First-principles data

crystal & case & functional & remark & result \\
\hline
an SnS-type monolayer of SnTe & at +4% strain along the armchair axis with the other axis held, relaxed from a polar start & r²SCAN & not checked against measurements & valence band maximum relative to the vacuum above -4.486 eV; conduction band minimum relative to the vacuum above -3.282 eV \\
a 3-layer stack of BN in Ab Bc Cb stacking & sites lettered from the bottom, anions in capitals & rev-vdW-DF2 with spin-orbit coupling & not checked against measurements & valence band maximum relative to the vacuum above (at K) -5.900 eV; share of the valence band maximum on layer 1 from the bottom 100 %; share of the valence band maximum on layer 2 from the bottom 0.00 %; share of the valence band maximum on layer 3 from the bottom 0.00 %; conduction band minimum relative to the vacuum above (at M) -1.700 eV; share of the conduction band minimum on layer 1 from the bottom 14 % \\
van der Waals stack of 4 MoSe₂ monolayers arranged as AbA/BcB/AbA/BcB & sites lettered from the bottom, anions in capitals & LDA & not checked against measurements & valence band maximum relative to the vacuum above -5.222 eV; conduction band minimum relative to the vacuum above -4.362 eV \\
an α-In2Se3-type monolayer of In2S3 & at -2% biaxial strain, relaxed from a polar start, fourfold metal below and sixfold above & LDA & not checked against measurements; another form is lower than the polar one & valence band maximum relative to the vacuum above -7.044 eV; conduction band minimum relative to the vacuum above -5.877 eV \\
a bilayer of WSSe (S-W-Se from the bottom) on MoSe2 in AbA CbC stacking & sites lettered from the bottom, anions in capitals, strained to a common lattice & optB86b-vdW & not checked against measurements & valence band maximum relative to the vacuum above -4.740 eV; conduction band minimum relative to the vacuum above -3.611 eV \\
two-layer SnS₂ with antiparallel alignment and atomic planes ordered AbC AcB from bottom to top & under a vertical pressure of 1 GPa, sites lettered from the bottom, anions in capitals & optB86b-vdW & not checked against measurements & valence band maximum relative to the vacuum above -6.842 eV; conduction band minimum relative to the vacuum above -5.472 eV \\
4-layer WS₂ with AbA BcB AbA BaB stacking & sites lettered from the bottom, anions in capitals & rev-vdW-DF2 & not checked against measurements & valence band maximum relative to the vacuum above -5.355 eV; conduction band minimum relative to the vacuum above -4.244 eV \\
monolayer BN on a polar monolayer of CuInP2Se6 & √7×√7 on 1×1 cells, rotated by 19°, the polar layer strained to fit, the polar layer's dipole away from BN, which lies on its side without the Cu & optB86b-vdW & not checked against measurements & valence band maximum relative to the vacuum above -5.881 eV; conduction band minimum relative to the vacuum above -5.133 eV \\
bilayer of α-In2Se3-type Ga2Se3 (fourfold side down) in AbBcA BcCaB stacking & sites lettered from the bottom, anions in capitals & rev-vdW-DF2 with spin-orbit coupling & not checked against measurements; rough, as the gap is nearly or fully closed & valence band maximum relative to the vacuum above (at 0.29 of the way from Γ to M) -6.162 eV; share of the valence band maximum on layer 1 from the bottom 0.00 %; share of the valence band maximum on layer 2 from the bottom 100 %; conduction band minimum relative to the vacuum above (at Γ) -6.116 eV; share of the conduction band minimum on layer 1 from the bottom 87 %; share of the conduction band minimum on layer 2 from the bottom 13 % \\
a 4-layer stack of H-MoTe2 in AbA BaB AbA BaB stacking & sites lettered from the bottom, anions in capitals & optB86b-vdW & not checked against measurements & valence band maximum relative to the vacuum above -4.950 eV; conduction band minimum relative to the vacuum above -4.132 eV \\
single-layer SnS with the SnS structure & at +4% biaxial strain, relaxed from a polar start & GGA-PBEsol & not checked against measurements & valence band maximum relative to the vacuum above -4.871 eV; conduction band minimum relative to the vacuum above -3.473 eV \\
parallel heterobilayer of PtS₂ on HfS₂ with AbC AbC stacking & sites lettered from the bottom, anions in capitals, strained to a common lattice & rev-vdW-DF2 & not checked against measurements & valence band maximum relative to the vacuum above -6.354 eV; conduction band minimum relative to the vacuum above -5.526 eV \\
3-layer stack of GaSe in AbbA CaaC AccA stacking & sites lettered from the bottom, anions in capitals & r2SCAN+rVV10 & not checked against measurements & valence band maximum relative to the vacuum above (at 0.11 of the way from Γ to K) -5.573 eV; share of the valence band maximum on layer 1 from the bottom 27 %; share of the valence band maximum on layer 2 from the bottom 50 %; share of the valence band maximum on layer 3 from the bottom 24 %; conduction band minimum relative to the vacuum above (at Γ) -3.740 eV; share of the conduction band minimum on layer 1 from the bottom 29 % \\
two-layer ZrSe₂ with antiparallel alignment and atomic planes ordered AbC AcB from bottom to top & under a vertical pressure of 8 GPa, sites lettered from the bottom, anions in capitals & LDA & not checked against measurements & valence band maximum relative to the vacuum above -5.578 eV; conduction band minimum relative to the vacuum above -5.366 eV \\
0°-aligned WSe₂/WSe₂ bilayer (bottom layer AbA, top layer BcB) & at +2% biaxial strain, sites lettered from the bottom, anions in capitals & r2SCAN+rVV10 & not checked against measurements & valence band maximum relative to the vacuum above (at Γ) -5.139 eV; share of the valence band maximum on layer 1 from the bottom 46 %; share of the valence band maximum on layer 2 from the bottom 54 %; conduction band minimum relative to the vacuum above (at K) -4.046 eV; share of the conduction band minimum on layer 1 from the bottom 100 %; share of the conduction band minimum on layer 2 from the bottom 0.00 % \\
monolayer PtS2 on a polar monolayer of CuInP2S6 & √3×√3 on 1×1 cells, rotated by 30°, the polar layer strained to fit, the polar layer's dipole away from PtS2, which lies on its side without the Cu & rev-vdW-DF2 & not checked against measurements & valence band maximum relative to the vacuum above -6.431 eV; conduction band minimum relative to the vacuum above -5.091 eV \\